MnTi<sub>2</sub>Te<sub>6</sub> (C2/m, monoclinic) by r2SCAN+rVV10 -> V<sub>zz</sub> at the Mn nucleus 1.59 ×10²¹ V/m², Mn quadrupolar asymmetry parameter η<sub>Q</sub> 0.38, magnitude of the Mn quadrupole coupling constant 12.7 MHz, highest-frequency Mn NQR line 3.71 MHz, V<sub>zz</sub> at the Ti nucleus -2.09 ×10²¹ V/m², Ti quadrupolar asymmetry parameter η<sub>Q</sub> 0.48
CaFeSi<sub>4</sub>O<sub>10</sub> (P4/ncc, tetragonal) by r2SCAN+U -> V<sub>zz</sub> at the Si nucleus -2.96 ×10²¹ V/m², Si quadrupolar asymmetry parameter η<sub>Q</sub> 0.30
Li2CdO2 (P-3m1) by r²SCAN -> V<sub>zz</sub> at the O nucleus 0.66 ×10²¹ V/m², O quadrupolar asymmetry parameter η<sub>Q</sub> 0.00, magnitude of the O quadrupole coupling constant 0.407 MHz, highest-frequency O NQR line 0.122 MHz
Sr<sub>5</sub>O(PO<sub>4</sub>)<sub>3</sub> (P6<sub>3</sub>/m, hexagonal) by r²SCAN -> V<sub>zz</sub> at the P nucleus 0.34 ×10²¹ V/m², P quadrupolar asymmetry parameter η<sub>Q</sub> 0.55
ScMg<sub>2</sub>CSb (P4/mmm, tetragonal) by r²SCAN -> V<sub>zz</sub> at the Sc nucleus -12.6 ×10²¹ V/m², Sc quadrupolar asymmetry parameter η<sub>Q</sub> 0.00, magnitude of the Sc quadrupole coupling constant 67.0 MHz, highest-frequency Sc NQR line 14.4 MHz, V<sub>zz</sub> at the Mg nucleus -4.86 ×10²¹ V/m², Mg quadrupolar asymmetry parameter η<sub>Q</sub> 0.15
η-Mo<sub>3</sub>Co<sub>3</sub>N by r²SCAN -> V<sub>zz</sub> at the Mo nucleus 4.95 ×10²¹ V/m², Mo quadrupolar asymmetry parameter η<sub>Q</sub> 0.01, magnitude of the Mo quadrupole coupling constant 2.64 MHz, highest-frequency Mo NQR line 0.791 MHz, V<sub>zz</sub> at the N nucleus -0.01 ×10²¹ V/m²
AcMnTeO6 (Cc) by r2SCAN+U -> V<sub>zz</sub> at the Te nucleus 3.92 ×10²¹ V/m², Te quadrupolar asymmetry parameter η<sub>Q</sub> 0.69
SbP<sub>4</sub>O<sub>12</sub> (P2<sub>1</sub>, monoclinic) by r²SCAN -> V<sub>zz</sub> at the Sb nucleus -4.79 ×10²¹ V/m², Sb quadrupolar asymmetry parameter η<sub>Q</sub> 0.79, magnitude of the Sb quadrupole coupling constant 62.9 MHz, highest-frequency Sb NQR line 17.2 MHz
LiInW<sub>2</sub>O<sub>8</sub> (C2/c, monoclinic) by r²SCAN -> V<sub>zz</sub> at the Li nucleus 0.061 ×10²¹ V/m², Li quadrupolar asymmetry parameter η<sub>Q</sub> 0.71, magnitude of the Li quadrupole coupling constant 0.059 MHz, highest-frequency Li NQR line 0.032 MHz, V<sub>zz</sub> at the In nucleus 3.59 ×10²¹ V/m², In quadrupolar asymmetry parameter η<sub>Q</sub> 0.56
MgZr<sub>2</sub>Cu<sub>2</sub> (P4/mbm, tetragonal) by r²SCAN -> V<sub>zz</sub> at the Mg nucleus 0.97 ×10²¹ V/m², Mg quadrupolar asymmetry parameter η<sub>Q</sub> 0.10, magnitude of the Mg quadrupole coupling constant 4.65 MHz, highest-frequency Mg NQR line 1.39 MHz, V<sub>zz</sub> at the Zr nucleus 4.82 ×10²¹ V/m², Zr quadrupolar asymmetry parameter η<sub>Q</sub> 0.80
Cs2CuMnI6 (I4/mmm) by r2SCAN+U+rVV10 -> V<sub>zz</sub> at the Cs nucleus 0.50 ×10²¹ V/m², Cs quadrupolar asymmetry parameter η<sub>Q</sub> 0.00, magnitude of the Cs quadrupole coupling constant 0.041 MHz, highest-frequency Cs NQR line 0.009 MHz, V<sub>zz</sub> at the Cu nucleus -4.99 ×10²¹ V/m², Cu quadrupolar asymmetry parameter η<sub>Q</sub> 0.01
MgZrZn<sub>11</sub> (C2/m, monoclinic) by r²SCAN -> V<sub>zz</sub> at the Mg nucleus 1.10 ×10²¹ V/m², Mg quadrupolar asymmetry parameter η<sub>Q</sub> 0.45, magnitude of the Mg quadrupole coupling constant 5.28 MHz, highest-frequency Mg NQR line 1.53 MHz, V<sub>zz</sub> at the Zr nucleus 1.69 ×10²¹ V/m², Zr quadrupolar asymmetry parameter η<sub>Q</sub> 0.98
U<sub>2</sub>Co<sub>2</sub>Sn (P4/mbm, tetragonal) by r²SCAN -> V<sub>zz</sub> at the Co nucleus -5.17 ×10²¹ V/m², Co quadrupolar asymmetry parameter η<sub>Q</sub> 1, magnitude of the Co quadrupole coupling constant 52.5 MHz, highest-frequency Co NQR line 10.0 MHz, V<sub>zz</sub> at the Sn nucleus 9.01 ×10²¹ V/m², Sn quadrupolar asymmetry parameter η<sub>Q</sub> 0.00
Ba2CaB6O12 (R-3c) by r²SCAN -> V<sub>zz</sub> at the Ba nucleus 9.66 ×10²¹ V/m², Ba quadrupolar asymmetry parameter η<sub>Q</sub> 0.00, magnitude of the Ba quadrupole coupling constant 55.1 MHz, highest-frequency Ba NQR line 27.5 MHz, V<sub>zz</sub> at the Ca nucleus -3.63 ×10²¹ V/m², Ca quadrupolar asymmetry parameter η<sub>Q</sub> 0.00
SrCrCoP2 (I-4m2) by r²SCAN -> V<sub>zz</sub> at the Sr nucleus -3.26 ×10²¹ V/m², Sr quadrupolar asymmetry parameter η<sub>Q</sub> 0.00, magnitude of the Sr quadrupole coupling constant 24.1 MHz, highest-frequency Sr NQR line 4.01 MHz, V<sub>zz</sub> at the Cr nucleus 2.61 ×10²¹ V/m², Cr quadrupolar asymmetry parameter η<sub>Q</sub> 0.00
Zr<sub>4</sub>CN<sub>3</sub> (R-3m, rhombohedral) by r²SCAN -> V<sub>zz</sub> at the C nucleus 0.26 ×10²¹ V/m², C quadrupolar asymmetry parameter η<sub>Q</sub> 0.00
Rb<sub>2</sub>BaThSe<sub>4</sub> (P2/m, monoclinic) by r2SCAN+rVV10 -> V<sub>zz</sub> at the Ba nucleus 7.37 ×10²¹ V/m², Ba quadrupolar asymmetry parameter η<sub>Q</sub> 0.83, magnitude of the Ba quadrupole coupling constant 42.0 MHz, highest-frequency Ba NQR line 23.3 MHz, V<sub>zz</sub> at the Th nucleus 19.1 ×10²¹ V/m², Th quadrupolar asymmetry parameter η<sub>Q</sub> 0.97
Ba₂PbSbAs (P2₁/m, #11) by r2SCAN+rVV10 -> V<sub>zz</sub> at the As nucleus 16.4 ×10²¹ V/m², As quadrupolar asymmetry parameter η<sub>Q</sub> 0.14, magnitude of the As quadrupole coupling constant 123 MHz, highest-frequency As NQR line 61.7 MHz
CdHfSiO<sub>5</sub> (C2/c, monoclinic) by r²SCAN -> V<sub>zz</sub> at the Si nucleus 1.04 ×10²¹ V/m², Si quadrupolar asymmetry parameter η<sub>Q</sub> 0.86
BPN3H9 (P21/c) by r2SCAN+rVV10 -> V<sub>zz</sub> at the B nucleus 0.66 ×10²¹ V/m², B quadrupolar asymmetry parameter η<sub>Q</sub> 0.31, magnitude of the B quadrupole coupling constant 0.645 MHz, highest-frequency B NQR line 0.328 MHz, V<sub>zz</sub> at the P nucleus -9.33 ×10²¹ V/m², P quadrupolar asymmetry parameter η<sub>Q</sub> 0.07
RbCuHfTe<sub>2</sub>S (Cmcm, orthorhombic) by r2SCAN+rVV10 -> V<sub>zz</sub> at the Te nucleus 7.24 ×10²¹ V/m², Te quadrupolar asymmetry parameter η<sub>Q</sub> 0.92, V<sub>zz</sub> at the S nucleus -3.57 ×10²¹ V/m², S quadrupolar asymmetry parameter η<sub>Q</sub> 0.61, magnitude of the S quadrupole coupling constant 5.99 MHz, highest-frequency S NQR line 3.17 MHz
Ca<sub>6</sub>Ag<sub>5</sub>Ga (Cmmm, orthorhombic) by r²SCAN -> V<sub>zz</sub> at the Ga nucleus 2.32 ×10²¹ V/m², Ga quadrupolar asymmetry parameter η<sub>Q</sub> 0.07, magnitude of the Ga quadrupole coupling constant 9.61 MHz, highest-frequency Ga NQR line 4.81 MHz
Ti2Co3Ni (R-3m) by r²SCAN -> V<sub>zz</sub> at the Ti nucleus -0.09 ×10²¹ V/m², Ti quadrupolar asymmetry parameter η<sub>Q</sub> 0.00, magnitude of the Ti quadrupole coupling constant 0.542 MHz, highest-frequency Ti NQR line 0.116 MHz, V<sub>zz</sub> at the Co nucleus -3.41 ×10²¹ V/m², Co quadrupolar asymmetry parameter η<sub>Q</sub> 0.77
Sr<sub>3</sub>Pd<sub>6</sub>Ga<sub>2</sub> (Im-3m, cubic) by r²SCAN -> V<sub>zz</sub> at the Sr nucleus 7.81 ×10²¹ V/m², Sr quadrupolar asymmetry parameter η<sub>Q</sub> 0.00, magnitude of the Sr quadrupole coupling constant 57.6 MHz, highest-frequency Sr NQR line 9.60 MHz, V<sub>zz</sub> at the Pd nucleus 10.4 ×10²¹ V/m², Pd quadrupolar asymmetry parameter η<sub>Q</sub> 0.34
CaAu4Zn2Al (R-3m) by r²SCAN -> V<sub>zz</sub> at the Ca nucleus 0.08 ×10²¹ V/m², Ca quadrupolar asymmetry parameter η<sub>Q</sub> 0.00, magnitude of the Ca quadrupole coupling constant 0.082 MHz, highest-frequency Ca NQR line 0.018 MHz, V<sub>zz</sub> at the Zn nucleus 4.47 ×10²¹ V/m², Zn quadrupolar asymmetry parameter η<sub>Q</sub> 0.00
Ti2Cu3 (I4/mmm) by r²SCAN -> V<sub>zz</sub> at the Ti nucleus 1.28 ×10²¹ V/m², Ti quadrupolar asymmetry parameter η<sub>Q</sub> 0.00, magnitude of the Ti quadrupole coupling constant 7.64 MHz, highest-frequency Ti NQR line 1.64 MHz
LaMgSn<sub>6</sub> (P4/mmm, tetragonal) by r²SCAN -> V<sub>zz</sub> at the La nucleus 3.25 ×10²¹ V/m², La quadrupolar asymmetry parameter η<sub>Q</sub> 0.00, magnitude of the La quadrupole coupling constant 16.2 MHz, highest-frequency La NQR line 3.47 MHz, V<sub>zz</sub> at the Mg nucleus 0.03 ×10²¹ V/m²
CuInGeS<sub>4</sub> (I-4, tetragonal) by r²SCAN -> V<sub>zz</sub> at the Cu nucleus 0.45 ×10²¹ V/m², Cu quadrupolar asymmetry parameter η<sub>Q</sub> 0.00, magnitude of the Cu quadrupole coupling constant 2.40 MHz, highest-frequency Cu NQR line 1.20 MHz, V<sub>zz</sub> at the In nucleus 1.73 ×10²¹ V/m², In quadrupolar asymmetry parameter η<sub>Q</sub> 0.00
Cs<sub>2</sub>Y<sub>2</sub>ZrS<sub>6</sub> (C2/m, monoclinic) by r2SCAN+rVV10 -> V<sub>zz</sub> at the Cs nucleus -14.1 ×10²¹ V/m², Cs quadrupolar asymmetry parameter η<sub>Q</sub> 0.07, magnitude of the Cs quadrupole coupling constant 1.17 MHz, highest-frequency Cs NQR line 0.250 MHz, V<sub>zz</sub> at the Y nucleus 2.04 ×10²¹ V/m², Y quadrupolar asymmetry parameter η<sub>Q</sub> 0.11
CuFeTeO<sub>6</sub> (P4<sub>2</sub>nm, tetragonal) by r2SCAN+U -> V<sub>zz</sub> at the Cu nucleus 2.72 ×10²¹ V/m², Cu quadrupolar asymmetry parameter η<sub>Q</sub> 0.20, magnitude of the Cu quadrupole coupling constant 14.5 MHz, highest-frequency Cu NQR line 7.30 MHz, V<sub>zz</sub> at the Fe nucleus 1.90 ×10²¹ V/m², Fe quadrupolar asymmetry parameter η<sub>Q</sub> 0.83
Mg2PdPt6 (P42/mnm) by r²SCAN -> V<sub>zz</sub> at the Mg nucleus 0.41 ×10²¹ V/m², Mg quadrupolar asymmetry parameter η<sub>Q</sub> 0.19, magnitude of the Mg quadrupole coupling constant 1.95 MHz, highest-frequency Mg NQR line 0.581 MHz, V<sub>zz</sub> at the Pd nucleus -5.39 ×10²¹ V/m², Pd quadrupolar asymmetry parameter η<sub>Q</sub> 0.89
Ra<sub>2</sub>Pb<sub>3</sub>O<sub>8</sub> (C2/m, monoclinic) by r²SCAN -> V<sub>zz</sub> at the Ra nucleus -30.3 ×10²¹ V/m², Ra quadrupolar asymmetry parameter η<sub>Q</sub> 0.60